Simulation summary

[one-shot HSE06 on r2SCAN+rVV10 orbitals and geometries] t-ZrO2 (001) slab in vacuum (P42/nmc, 5 cation layers), 3.6 x 3.6 x 5.2 Å reference cell for hkl, uncovered surfaces (remark: not checked against measurements; the k-mesh can miss a band edge): ionisation energy (mean of both faces) = 8.37 eV, electron affinity (mean of both faces) = 3.24 eV, calculated band gap (counting any surface states) = 5.1 eV
[r2SCAN+rVV10] t-Hf0.5Zr0.5O2 (112) slab in vacuum (P42/nmc, 3 cation layers), Miller indices refer to a 3.6 × 3.6 × 5.2 Å cell, alternating Hf and Zr planes, clean surfaces, symmetry-constrained (remark: not checked against measurements; keeps its phase only while its symmetry is held; the k-mesh can miss a band edge): ionisation energy (mean of both faces) = 5.97 eV, electron affinity (mean of both faces) = 2.16 eV, calculated band gap (counting any surface states) = 3.8 eV
[HSE06 on r2SCAN+rVV10 geometries] unsupported 6-cation-layer HfO2 (010) slab cleaved from the monoclinic P21/c phase, O → NH substitution, 1 per 26 Å² on each side (remark: this method missed its lab check; sensitive to the arrangement of H; the k-mesh can miss a band edge): ionisation energy (from the bulk band edge, mean of both faces) = 7.83 eV